With rev-vdW-DF2, we obtain for RuCl2(CO)3 on H-precovered Ru(0001) (9.8 H/nm²) (1.02 nm² cell) (remark: this method missed its lab check on clean surfaces; an adsorbed state may be short-lived; it may split as it lands) an adsorption energy difference from the bare surface (positive if weaker) of 1.22 eV.
With r2SCAN+rVV10//rev-vdW-DF2, we obtain for NH<sub>3</sub> adsorbed on the (111) face of rhodium with an existing adlayer of 1.3 acac/nm² (1.57 nm² cell, acac: acetylacetonate) (remark: the same calculation in rev-vdW-DF2 missed its lab check on clean surfaces; the slab's lower magnetic state isn't used; the clean surface's cell may differ in width) an adsorption energy difference from the bare surface (positive if weaker) of -0.17 eV.